Calculated properties

PBEsol ΔSCF on r²SCAN+rVV10 geometries run on clean amorphous Al2O3, Zr atom (in Cl3Zr; bonded to 3 Cl, and to 2 O of the surface) of reacted ZrCl4 (split into Cl3Zr (on Al and O) and Cl (on Al)), coverage 0.90 per nm² (remark: not checked against measurements; one small patch, and a learned potential made the glass; other products may be lower; less sure for a transition metal in a compound) finished: core-level Zr 3d5/2 binding-energy shift (relative to Zr bonded to 4 Cl in gaseous ZrCl4) = -0.70 eV
PBEsol ΔSCF on r²SCAN+rVV10 geometries run on OH-terminated m-ZrO2(-111) (4.5 bridging OH nm⁻²), surface Zr atom (bonded to 6 O, and to O of the adsorbate; 1.6 Å below the adsorbate-free surface's top heavy atom; one of 2 alike) beside intact adsorbed Si(nPr)(OMe)3, coverage 0.75 per nm² (remark: its lab check passed, but had no case like this; a bond of the surface opens; less sure for a transition metal in a compound) finished: core-level Zr 3d5/2 binding-energy shift (relative to the substrate's own line) = 0.05 eV